DFT results

compound; space group; system; theory; remark; isotropic ⁸⁷Sr hyperfine coupling constant [MHz]; ⁸⁷Sr anisotropic hyperfine coupling b (A∥ = a + 2b) [MHz]
tetragonal STO; I4/mcm, No. 140; Sr monovacancy, charge -1, spin 1/2, about C1 symmetry, nucleus: Sr with 12 O at 2.55 to 3.03 Å, 3.03 Å from the atom with the most spin; DD-PBE0 on HSE06 geometries; "this charge is never the stable one; some of the distortion may be the host's own; the isotropic part lacks core polarization"; 3.18; 0.01